First-principles data

[HSE06 on r2SCAN+rVV10 geometries] Pbcn-phase HfO2 supercell with 6.25 La and 6.25 Sc substituents per 100 cation sites and 3.12 charge-compensating vacancies per 100 O sites, fully relaxed Hf28La2Sc2O62 supercell, one special quasi-random structure (remark: not checked against measurements): ΔE relative to the polar Pca2_1 phase = 14.6 meV per formula unit
[r2SCAN+rVV10] monoclinic (P21/c) ZrO2 with Sc on 3.12% of the cation sites and F on 1.56% of the anion sites, stress-free, one quasi-random Zr31ScO63F cell (remark: not checked against measurements): ΔE relative to the polar Pca2_1 phase = -32.9 meV per formula unit
[LDA] Sc-doped antipolar orthorhombic Pbca Hf0.5Zr0.5O2 with 12.5% Sc on the cation sites and 3.12% charge-compensating O vacancies on the O sites, fully relaxed Hf14Zr14Sc4O62 supercell, one special quasi-random structure (remark: not checked against measurements): ΔE relative to the polar Pca2_1 phase = -2.5 meV per formula unit
[r²SCAN] t-HfO2 (space group P42/nmc) co-doped with 6.25% Al and 3.12% Ce on cation sites plus 1.56% compensating V_O per O site, fully relaxed Hf29Al2CeO63 supercell, one special quasi-random structure (remark: the same calculation in r2SCAN+rVV10 missed its lab check; the tetragonal cell is distorted, and is tetragonal only on average): ΔE relative to the polar Pca2_1 phase = -4.2 meV per formula unit
[LDA] Hf0.5Zr0.5O2 in the tetragonal P42/nmc structure with Ta replacing 3.12% of the cations and N replacing 1.56% of the anions, fully relaxed Zr16Hf15TaO63N supercell, one special quasi-random structure (remark: the same calculation in r2SCAN+rVV10 missed its lab check): ΔE relative to the polar Pca2_1 phase = 40.8 meV per formula unit
[GGA-PBEsol] In/Nb co-doped tetragonal ZrO2 (P42/nmc) with 6.25% In and 6.25% Nb on the cation sites, fully relaxed Zr28In2Nb2O64 supercell, one special quasi-random structure (remark: the same calculation in r2SCAN+rVV10 missed its lab check): ΔE relative to the polar Pca2_1 phase = 27.8 meV per formula unit
[LDA] t-ZrO2 (space group P42/nmc) co-doped with 3.12% Al and 3.12% Sc on cation sites plus 1.56% compensating V_O per O site, fully relaxed Zr30AlScO63 supercell, one special quasi-random structure (remark: the same calculation in r2SCAN+rVV10 missed its lab check): ΔE relative to the polar Pca2_1 phase = -15.6 meV per formula unit
[r2SCAN+rVV10] non-polar orthorhombic (Pbcn) HfO2 with Zr on 50% of the cation sites, with the dopants filling adjacent cation planes in turn, normal to the polar phase's a axis, relaxed lattice, Hf16Zr16O64 simulation cell (remark: not checked against measurements): ΔE relative to the polar Pca2_1 phase = 89.2 meV per formula unit
[GGA-PBEsol] In/Ta co-substituted ZrO2 (monoclinic, P21/c) with cation fractions of 6.25% and 6.25%, respectively, fully relaxed Zr28In2Ta2O64 supercell, one special quasi-random structure (remark: not checked against measurements): ΔE relative to the polar Pca2_1 phase = -45.7 meV per formula unit
[LDA] Mo-doped antipolar o-ZrO2 (Pbca) with 6.25% Mo and 3.12% compensating vacancies, both as fractions of the cation sites, fully relaxed Zr29Mo2O64 supercell, one special quasi-random structure (remark: not checked against measurements): ΔE relative to the polar Pca2_1 phase = -7.6 meV per formula unit
[r2SCAN+rVV10] ZrO2 in the tetragonal P42/nmc structure with Al replacing 6.25% of the cations and F replacing 3.12% of the anions, fully relaxed Zr30Al2O62F2 supercell, one special quasi-random structure (remark: this method missed its lab check): ΔE relative to the polar Pca2_1 phase = 1.7 meV per formula unit
[r2SCAN+rVV10] tetragonal (P42/nmc) Hf0.5Zr0.5O2 with Ca on 3.12% of the cation sites, compensating vacancies on 1.56% of the O sites and uncompensated vacancies on 1.56% of the O sites, stress-free, one quasi-random Zr16Hf15CaO62 cell (remark: this method missed its lab check): ΔE relative to the polar Pca2_1 phase = 30.6 meV per formula unit
[HSE06 on r2SCAN+rVV10 geometries] P42/nmc-phase ZrO2 with 6.25% Sn cation substitution and uncompensated vacancies on 1.56% of the O sites, fully relaxed Zr30Sn2O63 supercell, one special quasi-random structure (remark: the same calculation in r2SCAN+rVV10 missed its lab check): ΔE relative to the polar Pca2_1 phase = 17.2 meV per formula unit
[HSE06 on r2SCAN+rVV10 geometries] (La,Ta)-codoped HfO2 in the non-polar Pbcn phase, with La on 12.5% and Ta on 12.5% of cation sites, fully relaxed Hf24La4Ta4O64 supercell, one special quasi-random structure (remark: not checked against measurements; the polar phase is strongly distorted): ΔE relative to the polar Pca2_1 phase = -25.2 meV per formula unit
[r²SCAN] t-Hf0.5Zr0.5O2 (space group P42/nmc) co-doped with 12.5% Al and 6.25% Ti on cation sites plus 3.12% compensating V_O per O site, fully relaxed Hf13Zr13Al4Ti2O62 supercell, one special quasi-random structure (remark: the same calculation in r2SCAN+rVV10 missed its lab check; a more distorted form of the stress-free polar phase is lower): ΔE relative to the polar Pca2_1 phase = -41.1 meV per formula unit
[HSE06 on r2SCAN+rVV10 geometries] non-polar orthorhombic (Pbcn) HfO2 with Y on 6.25% of the cation sites and Ta on 6.25% of the cation sites, stress-free, one quasi-random Hf28Y2Ta2O64 cell (remark: not checked against measurements): ΔE relative to the polar Pca2_1 phase = -8.1 meV per formula unit